the reaction CCCCC* → CCC* + C2* on Ir(211) was studied in RPBE//rev-vdW-DF2 (remark: not checked against measurements), where its reaction energy for separately adsorbed reactants and products equals -0.37 eV.
AlFI(ads) → AlI(ads) + F(ads) on IrAl(110) with mixed Al/Ir termination was studied in rev-vdW-DF2 (remark: this method puts whole depositions too far uphill), where its reaction energy for separately adsorbed reactants and products equals 0.90 eV.
Within optB88-vdW//r2SCAN+rVV10, the reaction MoCl5 → MoCl4* + Cl* at a full inhibitor layer of acetylacetone (enol) (bound by Hacac → C5H7O2* + ½ H2; 3.3 per nm²) on bare Mo(110) slab (1.54 nm² supercell) (remark: not checked against measurements; a product has no bond to the surface, and might desorb) is found to have a ΔE<sub>rxn</sub> (separated reactants → adsorbed products) of -1.13 eV.
The etch step (*O)3Si(CH3) + HCl(g) → (*O)3SiCl + CH4(g) (HCl replacing CH3) on amorphous SiO<sub>2</sub> surface bearing 4.1 Si-CH<sub>3</sub> groups per square nanometer (initial d(Si-O) = 1.62, 1.64, 1.67 Å and d(Si-C) = 1.85 Å at the reacting Si, 1.85 Å bond broken, cell area 1.45 nm²) was studied in HSE06-D3(BJ)//r2SCAN+rVV10 (remark: not checked against measurements; may include the release of crowding strain; one patch of a glass that a learned potential made; one site of one small amorphous model), where its overall reaction energy (isolated reactants to isolated products) equals -1.02 eV, its final-state energy relative to the separated reactants (products still adsorbed) equals -1.26 eV and its desorption energy of the gas-phase product equals 0.25 eV.
Within r2SCAN+rVV10, the reaction Al-O + H2O → Al-OH + H-O of one molecule with one Al-O bond in amorphous phase of HfAl<sub>2</sub>O<sub>5</sub> (at one 1.73 Å bond selected for low transition-state and product energies, attacked Al coordinated by 4 O, leaving O by 3 Al, Al–O–Al angles of 116° and 125° to the breaking bond) (remark: this method missed its lab check on reaction energies; a learned potential made the glass; other bonds change too; the search is unsure in glasses with a metal; the molecule falls apart with next to no barrier; the attacked bond doesn't fully break) is found to have an overall reaction energy from the free gas molecule and guest-free glass to the product (negative if downhill) of -0.92 eV.
Within r2SCAN+rVV10//rev-vdW-DF2, the fragmentation of surface-bound SiF<sub>3</sub>CH<sub>3</sub> into surface-bound CH<sub>3</sub> and SiF<sub>3</sub> on the Si-terminated (021) plane of C49-type TiSi<sub>2</sub> (a shortest, b longest) (remark: not checked against measurements) is found to have a reaction energy for separately adsorbed reactants and products of -0.73 eV.
The reaction RuO4 → RuO4* (between the inhibitors) at a full inhibitor layer of acetylacetone (enol) (bound by Hacac → C5H7O2* + ½ H2; 3.4 per nm²) on clean TiN(100) surface (1.78 nm² supercell) was studied in rev-vdW-DF2//r2SCAN+rVV10 (remark: not checked against measurements; other bonds change too), where its ΔE<sub>rxn</sub> (separated reactants → adsorbed products) equals -2.45 eV.
Within RPBE//rev-vdW-DF2, the reaction RhO(EtCp)* → Rh(EtCp)* + O* on Rh(211) (remark: this method puts whole depositions too far uphill; a bond is so stretched that an adsorbate may be little more than its pieces) is found to have a reaction energy for separately adsorbed reactants and products of -0.19 eV.
the reaction Mo(HF)(NH)F5* → Mo(NH)F5* + HF* on Mo/N-terminated β-Mo2N(001) was studied in r2SCAN+rVV10//rev-vdW-DF2 (remark: this method puts whole depositions too far uphill; a bond is so stretched that an adsorbate may be little more than its pieces; may include the slab's own magnetism), where its reaction energy for separately adsorbed reactants and products equals -0.14 eV.
The reaction [C5H7O2]* + Ru(PhEt)(Et-chd) → [C5H7O2]Ru(PhEt)* + Et-chd (Ru(PhEt)(Et-chd) = (1-ethyl-1,4-cyclohexadiene)(ethylbenzene)ruthenium) at a full inhibitor layer of acetylacetone (enol) (bound by Hacac → C5H7O2* + ½ H2; 2.5 per nm²), less one molecule per cell, on bare Ru(0001) slab (1.57 nm² supercell) was studied in optB88-vdW//r2SCAN+rVV10 (remark: not checked against measurements; other bonds change too), where its overall reaction energy, separated reactants to separated products equals -0.86 eV.
Within rev-vdW-DF2, the reaction SiCl2CH2CHCH2* → SiClCH2CHCH2* + Cl* on Si-terminated MnP-type RhSi(011) (axes b < a < c) (remark: not checked against measurements) is found to have a reaction energy for separately adsorbed reactants and products of -0.41 eV.
CH<sub>2</sub>CH(ads) → CH<sub>2</sub>C(ads) + H(ads) on CoAl(110) with mixed Al/Co termination was studied in optB88-vdW//rev-vdW-DF2 (remark: not checked against measurements), where its reaction energy for separately adsorbed reactants and products equals -0.47 eV.
The reaction Si-CH3 + H2O → Si-OH + CH4 of one molecule with one Si-CH3 bond in p-OSG (SiCOH) with 2 CH3 per 3 Si (cell composition Si<sub>27</sub>C<sub>18</sub>O<sub>45</sub>H<sub>54</sub>) (for one 1.84 Å Si–C bond selected for low product energy, attacked Si coordinated by 3 O and 1 C, leaving C by 3 H and 1 Si, at 110°, 111° and 111° to the breaking bond) was studied in r2SCAN+rVV10 (remark: this method missed its lab check on reaction energies; the glass is a bond-switching model), where its E(reacted glass) + E(gas-phase by-product) − E(pristine glass) − E(gas-phase reactant) equals -1.29 eV.
Within rev-vdW-DF2 on r2SCAN+rVV10 geometries, the reaction Ti-O + H2O → Ti-OH + H-O of one molecule with one Ti-O bond in amorphous phase of TiO<sub>2</sub> (at one Ti–O–Ti linkage of 146°, 1.82 Å breaking bond selected for a low-energy final state, target Ti bonded to 5 O, leaving O to 2 Ti) (remark: the same calculation in r2SCAN+rVV10 missed its lab check on reaction energies; a learned potential made the glass; other bonds change too; the search is unsure in glasses with a metal; the attacked bond doesn't fully break) is found to have an overall reaction energy from the free gas molecule and guest-free glass to the product (negative if downhill) of -0.65 eV.
Within optB88-vdW//r2SCAN+rVV10, the reaction [C5H7O2]* + TiCl4 → Cl* + [C5H7O2]TiCl3 at a full inhibitor layer of acetylacetone (enol) (bound by Hacac + NH2* → C5H7O2* + NH3; 3.4 per nm²) on amorphous Si<sub>3</sub>N<sub>4</sub> with 4.3 NH<sub>2</sub> and 4.3 NH per 100 Å² of surface (1.16 nm² supercell) (remark: not checked against measurements; its edge-sharing tetrahedra may be unusually reactive; one patch of a glass that a learned potential made; the slab has a lower form) is found to have a ΔE<sub>rxn</sub> (separated reactants → adsorbed products) of -1.32 eV and an overall reaction energy, separated reactants to separated products of -0.11 eV.
Within rev-vdW-DF2//r2SCAN+rVV10, the reaction MoO2Cl* + H2 → MoHOCl(OH)* on amorphous HfO<sub>2</sub> with an OH density of 6.7 per nm², holding the product of O-H* + MoO<sub>2</sub>Cl<sub>2</sub> → O-MoO<sub>2</sub>Cl* + HCl (1.19 nm² supercell) (remark: not checked against measurements; one patch of a glass that a learned potential made) is found to have a ΔE<sub>rxn</sub> (separated reactants → adsorbed products) of 0.36 eV.